* MgCo4Ga3 (P4/mmm): rVV10 DOS near E_F (about ±0.2 eV) 0.351 states/eV per atom, G_Hill 86.45 GPa, E_Hill 218.0 GPa, C11 281.7 GPa, C12 67.15 GPa, C13 109.4 GPa
* InAl4Sb2As3 (I-4m2): HSE06 electron effective mass 0.16 m_0